DFT results

Crystal & Space group & Case & Functional & Remark & Result \\
\hline
cubic In$_{3}$MnBa & Pm$\bar{3}$m & - & HSE06 & doubtful & v$_{L}$ (polycrystal) 2.239 km s⁻¹; v$_{t}$ (polycrystal) 1.644 km s⁻¹; Debye temperature from elastic constants 171.9 K \\
hexagonal Ga$_{2}$Ru$_{3}$Mg$_{3}$B & P$\bar{6}$2m & neutral antisite Mg on the Ru sublattice, pure-element reservoirs, 27-atom supercell & rev-vdW-DF2 & doubtful: it includes the strain energy of another functional's geometry & energy of formation 0.79 eV \\
hexagonal InPdBa & P$\bar{6}$2m & - & r2SCAN & - & cell parameter a 7.901 Å; c 4.537 Å; theoretical density 7.282 g/cc; average nearest-neighbor distance 3.080 Å; shortest interatomic distance 2.914 Å \\
monoclinic Cr$_{5}$NaSe$_{8}$ & C2/m & neutral missing Se atom (site 1 of 4), pure-element reservoirs, 28-atom supercell & LDA & doubtful: it includes the strain energy of another functional's geometry & energy of formation 2.70 eV \\
monoclinic TaSeS & Pm & - & PET-MAD-S 1.6 (machine-learned potential) & doubtful: it includes the strain energy of another functional's geometry & ΔH$_{f}$ -1.07 eV per atom \\
La2CoPtO6 & P21/c & In substituting for Co, 1 in 4 & PBEsol+DMFT & - & largest persistent d-electron local moment in the paramagnet 2.792 μB; highest instantaneous on-site magnetic moment of the d electrons 2.841 μB \\
Zr3TaSe8 & C2/m & sheet, 2 layers & HSE06+D3(BJ) & - & theoretical band gap 0.00 eV \\
ScCr2Te4 & C2/m & - & PBEsol & - & ΔH$_{f}$ -0.47 eV per atom \\
cubic ordered Hf$_{0.75}$Zr$_{0.25}$C & Pm$\bar{3}$m & neutral missing Hf atom, pure-element reservoirs, 32-atom supercell & r2SCAN & doubtful: the cell's symmetry or starting geometry may have kept it from a lower structure & energy of formation 9.50 eV \\
Cd3ZnSTe3 & R3m & - & r2SCAN & - & theoretical widest gap in the density of states around E$_{F}$ 0.725 eV; theoretical energy separation between the highest filled and lowest empty states 0.725 eV \\
Hf2TiMoN2 & Amm2 & (010) surface, 14.9 Å film & PET-OMAD-S (machine-learned potential) & - & E$_{surf}$ 2.26 J/m^2 \\
tetragonal Al$_{4}$NiRh$_{2}$Ru & P4mm & - & rev-vdW-DF2 & - & DOS within ~0.4 eV of E$_{F}$ 0.312 states/eV per atom \\
rhombohedral ScCaSe$_{2}$ & R$\bar{3}$m & (10$\bar{1}$0) slab, 5.7 Å thin film & PBEsol & - & vacuum work function 3.41 eV \\
tetragonal Ba$_{3}$SiO$_{5}$ & I4/mcm & Sc atom occupying a Ba lattice site (10-fold site), site fraction 1/12 & PBEsol & - & substitution energy E$_{sub}$ 1.65 eV \\
monoclinic Pd$_{2}$Pt$_{6}$Ca$_{2}$P & Cm & Ag atom occupying a Pt lattice site (8-fold site), site fraction 1/18 & HSE06 & - & DOS within ~0.4 eV of E$_{F}$ 0.351 states/eV per atom \\
SrCuMnSe3 & Cmcm & (110) surface, 7.5 Å film & PBEsol+DMFT & - & largest persistent d-electron local moment in the paramagnet 4.130 μB; highest instantaneous on-site magnetic moment of the d electrons 4.219 μB \\
LiCd2AlSe4 & I-4 & Zn substituting for Al, 1 in 5 & r2SCAN+rVV10 & - & substitution energy E$_{sub}$ 2.26 eV \\
orthorhombic W$_{4}$NbTiN$_{6}$ & Pmm2 & P atom occupying a N lattice site (site 1 of 4), site fraction 1/12 & r2SCAN & - & substitution energy E$_{sub}$ 2.21 eV \\
monoclinic Ga$_{2}$AlZr$_{6}$N$_{3}$ & C2/m & - & HSE06 & - & average volume per atom 16.0 A^3/atom \\
Y3Se2 & R-3c & (10-11) surface, 14.2 Å film & PBEsol & - & vacuum work function 3.13 eV \\
hexagonal ZnNi$_{3}$Ta$_{2}$ & P6$_{3}$/mmc & (10$\bar{1}$0) slab, 4.2 Å thin film & HSEsol & - & vacuum work function 4.14 eV \\
Sr2ZnSeO6 & Fm-3m & - & r2SCAN & - & theoretical density 5.929 g/cc; average nearest-neighbor distance 2.022 Å; cell parameter a 7.751 Å; average distance between Sr and its 12 nearest neighbours 2.743 Å \\
rhombohedral W$_{3}$Ti & R$\bar{3}$m & (0001) slab, 3.7 Å thin film & r2SCAN & - & E$_{surf}$ 3.19 J/m^2 \\
triclinic HgMnK$_{2}$Cl$_{6}$ & P$\bar{1}$ & (110) slab, 14.4 Å thin film & HISS & not the ground state & EA 3.55 eV \\